First-principles data

formula; case; theory; ⁶⁹Ga quadrupolar coupling constant CQ [MHz]; net unpaired spin inside the atomic Voronoi polyhedron [electrons]
wurtzite GaN; pair made of a cadmium substitutional on gallium and a tin substitutional on gallium, charge +1, spin 1/2, about Cs symmetry, nucleus: Ga with 4 N at 1.93 to 1.95 Å, 1.95 Å from the atom with the most spin, mean of 2 alike; r2SCAN on HSE06 geometries; 11.8; -0.005